First-principles data

Ti3Sn2C2 (space group P-3m1, #164) was studied in r2SCAN, where its calculated density equals 6.39 g/cc, its crystal binding energy relative to isolated atoms equals 5.82 eV atom⁻¹ and its DOS at EF equals 0.20 per eV per atom.

The (11-23) face of Cs3Cu3Sb2O8 (space group R-3m, #166) was studied in r2SCAN (remark: perhaps lowered by a distortion), where its γ_surf equals 0.5 J/m^2.

Within HSE06, Ba3PtZrS6 (space group Cc, #9) is found to have a calculated smallest direct gap of 2.62 eV.

Within r2SCAN, the (10-14) surface of Sr2TeS (space group R-3m) is found to have a valence band maximum below the vacuum level of 4.4 eV.

The (112) face of TaGa2Al (space group I-4m2, #119) was studied in r2SCAN, where its γ_surf equals 1.5 J/m^2.

KTh2ONF4 (space group I-4m2, #119) was studied in r2SCAN+rVV10, where its calculated density equals 7.06 g/cc and its crystal binding energy relative to isolated atoms equals 6.50 eV atom⁻¹.

CuFe3(PO4)4 (space group Pm) was studied in r2SCAN+U+rVV10, where its shear modulus of elasticity equals 56 GPa and its Young modulus equals 130 GPa.

LiHCO3 (space group P21/c, #14) was studied in r2SCAN+rVV10, where its shear modulus of elasticity equals 33 GPa and its Young modulus equals 82 GPa.

Within r2SCAN, hcp Rh (space group P63/mmc) is found to have a bulk modulus K of 281 GPa. Experiment gives Rh (Fm-3m) a bulk modulus of 270.4 GPa (measurement temperature between 1 and 300 K).

Within r2SCAN, ScHf2InN (space group P4/mmm) is found to have a calculated density of 10.02 g/cc, an energy relative to competing phases of 106 meV/atom, a crystal binding energy relative to isolated atoms of 5.75 eV atom⁻¹ and a DOS at EF of 0.62 per eV per atom.

KBa3Sr2Mn6O18 (space group P63/mcm) was studied in r2SCAN, where its enthalpy of formation equals -2.4 eV atom⁻¹.

Within r2SCAN, LaCeTiO5 (space group P21/m, #11) is found to have a V/N of 15 Å³/atom.